O4 Ti1 W1 (P21), neutral O monovacancy (VO) (site 4 of 4), 24-atom supercell, elemental reference states | DFT (PBEsol) | E_form: 4.82 eV
C4 Hf1 Si1 Ti6 (P-6m2), neutral Ti monovacancy (VTi) (site 3 of 3), 48-atom supercell, elemental reference states | PET-MAD-S 1.6 (machine-learned potential) | E_form: 7.14 eV